Sc2Rh4Cu2B (I4/mmm), aluminum substituting for boron (Al_B), 1 in 4
functional: PBEsol
substitutional energy: 1.89 eV

LN-type zinc metatitanate, beryllium substituting for zinc (Be_Zn), 1 in 8
functional: MACE-MPA-0 (machine-learned potential)
substitutional energy: -1.42 eV

Be2Zn3SSe4 (I-4m2), phosphorus substituting for sulfur (P_S), 1 in 5
functional: r2SCAN+D3(BJ)-ATM
remark: doubtful: it includes the strain energy of another functional's geometry
substitutional energy: 2.78 eV

L12 Fe3Ge, manganese substituting for iron (Mn_Fe), 1 in 24
functional: PET-OMat-S (machine-learned potential)
substitutional energy: -0.07 eV

La2Cu2P3 (P-1), antimony substituting for phosphorus (Sb_P) (8-fold site), 1 in 12
functional: r2SCAN
substitutional energy: 1.00 eV

Sc3Fe8Ga (Cm), Os substituting for Fe (site 1 of 4), 1 in 24
functional: r2SCAN+rVV10
remark: doubtful: it includes the strain energy of another functional's geometry
substitutional energy: -0.23 eV

SrAgZnSi2 (I-4m2), lithium substituting for zinc (Li_Zn), 1 in 5
functional: PET-OMat-S (machine-learned potential)
substitutional energy: -0.34 eV

HfV6Ge6 (P6/mmm), molybdenum substituting for vanadium (Mo_V), 1 in 18
functional: WC
remark: doubtful: it includes the strain energy of another functional's geometry
substitutional energy: 0.62 eV

TiCu2 (Fd-3m), tantalum substituting for titanium (Ta_Ti), 1 in 8
functional: PET-OMat-S (machine-learned potential)
substitutional energy: 0.55 eV

CoCuAl4 (P3m1), gallium substituting for aluminum (Ga_Al) (next to 9 Al and 3 Cu), 1 in 16
functional: r2SCAN
substitutional energy: 0.21 eV

Ti2FePtSb2 (Fdd2), arsenic substituting for antimony (As_Sb), 1 in 8
functional: HSE06
remark: doubtful: it includes the strain energy of another functional's geometry
substitutional energy: -0.15 eV

Sb2Se2Te (R3m), Zr substituting for Sb (next to 6 Se), 1 in 14
functional: optB86b-vdW
remark: doubtful: it includes the strain energy of another functional's geometry
substitutional energy: -2.38 eV

Cd8SSe3Te4 (P3m1), chlorine substituting for selenium (Cl_Se) (site 2 of 3), 1 in 9
functional: MACE-MPA-0 (machine-learned potential)
substitutional energy: -0.09 eV

A15 trimolybdenum silicide, rhenium substituting for silicon (Re_Si), 1 in 8
functional: PBEsol
substitutional energy: 2.32 eV

SrSnO3 (Imma), Ti substituting for Sr, 1 in 8
functional: PBEsol
substitutional energy: 2.57 eV

MgNi4Zn (F-43m), silver substituting for zinc (Ag_Zn), 1 in 4
functional: SCAN
remark: doubtful: it includes the strain energy of another functional's geometry
substitutional energy: 0.43 eV

YSc3In2N6 (P-3m1), tin substituting for indium (Sn_In), 1 in 8
functional: r2SCAN
substitutional energy: 0.84 eV

rhombohedral BiFeO3 (R3c), As substituting for O, 1 in 18
functional: HSE06
remark: doubtful: it includes the strain energy of another functional's geometry
substitutional energy: 5.39 eV

In5Al2P7 (P1), zinc substituting for indium (Zn_In) (site 2 of 5), 1 in 10
functional: WC
remark: doubtful: it includes the strain energy of another functional's geometry
substitutional energy: 0.60 eV

Li2MgGeTe4 (I-4), iodine substituting for tellurium (I_Te), 1 in 16
functional: HSE06
substitutional energy: 0.06 eV

In3AlAsSb3 (P3m1), tin substituting for aluminum (Sn_Al), 1 in 4
functional: PET-MAD-S 1.6 (machine-learned potential)
substitutional energy: 0.68 eV

GeBrAt (P3m1), selenium substituting for astatine (Se_At), 1 in 9
functional: optPBE-vdW
remark: doubtful: it includes the strain energy of another functional's geometry
substitutional energy: 1.02 eV

Ge3Si7C2 (P3m1), antimony substituting for germanium (Sb_Ge) (next to 1 Ge and 3 Si), 1 in 12
functional: PBEsol
substitutional energy: 1.09 eV

Ga2PAs (P1), germanium substituting for gallium (Ge_Ga) (site 3 of 4), under +2% of biaxial strain in the (010) plane ({110} on the underlying cubic axes), 1 in 16
functional: r2SCAN
remark: doubtful
substitutional energy: 1.81 eV